Calculated properties

| crystal | space group | theory | remark | energy of mixing from Ge2Se3 and Pb2Se3 in the R-3m structure [meV/atom] |
|---|---|---|---|---|
| Ge1 Pb1 Se3 | P2/m | PET-OMat-S (machine-learned potential) | doubtful: it includes the strain energy of another functional's geometry | 73.34 |